## zinc-blende ZnS(110) slab bearing two intact H2S, one SH and one H for every three surface Zn atoms, band of the wag of SH2 bonded to Zn (mixed with the rock of SH2 bonded to Zn; the higher in wavenumber of 2 such; one mode per cell) at the reacting site before the step S-H* + SiMe3(NMe2) → S-SiMe3* + HNMe2, cell area 1.2 nm²
DFT (PBEsol) results
harmonic vibrational frequency: 653 cm⁻¹

## OH-terminated monoclinic ZrO2(-111) (4.5 bridging OH nm⁻²), band of the Hf-Cl stretch of Cl bonded to Hf (one mode per cell) at the reacting site before the step O-H* + O-HfCl3* → (O)2HfCl2* + HCl (earlier: HfCl4 binds at O-H and loses Cl as HCl), cell area 1.3 nm²
DFT (PBEsol) results
remark: such values missed their lab check in r2SCAN+rVV10; less sure, as it couples to atoms that were held
harmonic vibrational frequency: 336 cm⁻¹

## w-AlN, pair made of aluminum-site silicon and aluminum-site boron (SiAl–BAl), charge -1, C1 symmetry, local vibrational mode: the highest of 4, mainly a stretch of N-Si
PBEsol at r²SCAN's lattice results
harmonic frequency: 955 cm⁻¹

## bare Cu(111), band of the antisymmetric deformation of CH3 bonded to Si (mixed with the antisymmetric deformation of CH3 bonded to N; umbrella of CH3 bonded to N; 7 modes per cell) at the reacting site after the step SiMe3(NMe2) → SiMe3* + NMe2*, 0.9 nm² cell
r²SCAN+rVV10 results
remark: such values missed their lab check in r2SCAN+rVV10; the product may have lower forms
intensity-weighted harmonic frequency ΣI_iω_i/ΣI_i: 1431 cm⁻¹
ω_harm (D in place of H): 1033 cm⁻¹

## H/Si(100)-(2×1) at 1 ML coverage (one H on each dimerized Si), band of the C-C stretch of CH bonded to two C and Ru (mixed with the bend of CH bonded to two C and Ru; the 2nd highest in wavenumber of 3 such; one mode per cell) at the reacting site after the step Si-H* + Ru(EtCp)(dmpd) → Si-Ru(EtCp)* + Hdmpd (dmpd = 2,4-dimethylpentadienyl), cell area 1.2 nm²
rev-vdW-DF2 results
remark: the product may have lower forms
harmonic vibrational frequency: 1385 cm⁻¹

## 2H-WSe2, pair made of interstitial hydrogen and selenium-site chlorine (H_i–Cl_Se), 2H polytype, at the measured lattice, charge 0, Cs symmetry, local vibrational mode: the 2nd highest of 3, a bend or wag of H across its bonds to W and Cl
r2SCAN meta-GGA results
harmonic frequency: 781 cm⁻¹
harmonic wavenumber with deuterium substituted for the hydrogen atom of the defect: 559 cm⁻¹

## β-Si3N4(0001) covered with NH2 (6.0 nm⁻²) and NH (6.0 nm⁻²), band of the Si-N stretch of NH2 bonded to Hf and Si (one mode per cell) at the reacting site after the step N-Hf(NH2)(NEtMe)2* + NH3 → N-Hf(NH2)2(NEtMe)* + HNEtMe (earlier: Hf(NEtMe)4 binds at N-H and loses NEtMe as HNEtMe, then NH3 replaces the grafted group's NEtMe with NH2, releasing HNEtMe), cell area 1.5 nm²
DFT (PBEsol) results
remark: such values missed their lab check in r2SCAN+rVV10; the product may have lower forms
harmonic vibrational frequency: 778 cm⁻¹

## α-SnO [P4/nmm], interstitial H next to interstitial H, charge +2, C1 symmetry, local vibrational mode: the 6th highest of 6, a bend or wag of H across its bond to O
r2SCAN meta-GGA results
remark: the structure may be metastable in r2SCAN
harmonic frequency: 723 cm⁻¹
harmonic LVM frequency with one ¹⁶O located 0.98 Å from the defect H replaced by ¹⁸O: 722 cm⁻¹

## amorphous InGaZnO4 with a surface OH density of 6.9 nm⁻², band of the Hf-O stretch of OH bonded to Hf and In (mixed with the bend of OH bonded to Ga and In; one mode per cell) at the reacting site before the step O-H* + O-HfCl3* → (O)2HfCl2* + HCl (earlier: HfCl4 binds at O-H and loses Cl as HCl), cell area 1.2 nm²
r²SCAN+rVV10 results
remark: such values missed their lab check in r2SCAN+rVV10; one small patch, and a learned potential made the glass
harmonic vibrational frequency: 529 cm⁻¹

## alpha-cristobalite SiO2 (101) surface carrying 4.9 × 10¹⁴ single silanols/cm², band of the O-H stretch of weakly hydrogen-bonded OH bonded to Hf and Si (one mode per cell) at the reacting site after the step O-HfCl3* + MeOH → O-HfCl2(OMe)* + HCl (earlier: HfCl4 binds at O-H and loses Cl as HCl), cell area 1.6 nm²
rev-vdW-DF2 results
remark: such values missed their lab check in r2SCAN+rVV10; the product may have lower forms
harmonic vibrational frequency: 3507 cm⁻¹

## monoclinic HfO2, pair made of hafnium-site tungsten and hafnium-site silicon (WHf–SiHf), charge 0, C1 symmetry, local vibrational mode: the highest of 2, mainly a stretch of O-Si
HSE06 at r²SCAN's lattice results
remark: its lab check passed, but had no case like this
harmonic frequency: 939 cm⁻¹

## 4H-SiC [P63mc, #186], pair made of silicon on the carbon site and carbon-site phosphorus (SiC–PC), 4H polytype, charge +1, Cs symmetry, local vibrational mode: the highest of 3, in a phonon gap
PBEsol at r²SCAN's lattice results
remark: its lab check passed, but had no case like this
harmonic frequency: 668 cm⁻¹

## Rh(111) (clean), band of the antisymmetric C-H stretch of CH3 bonded to C (one mode per cell) at the reacting site before the step Et* + H* → C2H6 (earlier: C2H6 dissociates at a bond to H), cell area 1.0 nm²
r²SCAN+rVV10 results
remark: such values missed their lab check in r2SCAN+rVV10
harmonic vibrational frequency: 3096 cm⁻¹
anharmonic frequency (Morse estimate): 2966 cm⁻¹
ω_harm (D in place of H): 2290 cm⁻¹

## bixbyite In2O3 [Ia-3, #206], pair made of indium-site titanium and oxygen-site nitrogen (TiIn–NO), charge +3, C1 symmetry, local vibrational mode: the 2nd highest of 2 found about its light atoms, mainly a stretch of Ti-N
PBEsol at r²SCAN's lattice results
remark: its lab check passed, but had no case like this; may lie within the host's longitudinal optical band
harmonic frequency: 620 cm⁻¹

## zinc-blende InP [F-43m], C on P's site next to Cd on In's site, charge -1, C3v symmetry, local vibrational mode: the 2nd highest of 2
r2SCAN meta-GGA results
remark: a nearby empty level may soften the modes too much; may depend on the cell's size and k-points; may lie within the host's longitudinal optical band
harmonic frequency: 348 cm⁻¹

## amorphous Al2O3 with 7.2 OH per nm², band of the O-H stretch of hydrogen-bonded OH bonded to two Al (the higher in wavenumber of 2 such; one mode per cell) at the reacting site after the step O-H* + HfCl4 → O-HfCl3* + HCl, 1.1 nm² cell
DFT (PBEsol) results
remark: such values missed their lab check in r2SCAN+rVV10; one small patch, and a learned potential made the glass; other bonds also changed, which the equation doesn't show; the product may have lower forms
harmonic vibrational frequency: 3231 cm⁻¹